Calculated properties

At the HSE06 on r2SCAN+rVV10 geometries level, SnSiSeTe in SnS-type monolayer form, Si and Se up, Sn and Te down (initialized with a polar distortion and relaxed) (remark: not checked against measurements; another form is lower than the polar one) shows a 2D in-plane polarisation of 478 pC/m, an electrostatic potential offset of the upper vacuum from the lower vacuum of -0.766 V and an effective charge per metal atom averaged over the polar displacement of 4.4 e.
According to DFT (PBEsol), an SnS-type monolayer of SiGeSeTe (Si and Se above, Ge and Te below) (relaxed from a polar start) (remark: not checked against measurements; the polarization's branch is taken from another method; another form is lower than the polar one) has a 2D in-plane polarisation of 366 pC/m and an effective charge per metal atom averaged over the polar displacement of 6.0 e.